Crystal	Symmetry	System	Theory	Remark	Classical electron capture barrier at charge -4 from the configuration coordinate diagram [eV]	Nonradiative electron capture barrier in the Marcus approximation, charge state -4 before capture [eV]
monoclinic ZrO2	P21/c	Tc on Zr's site, net spin 1 μB at charge -4 and 0 μB at charge -5	HISS	one charge is never the lowest (negative U); such barriers missed their lab check, and real ones can be far lower	0.05	0.05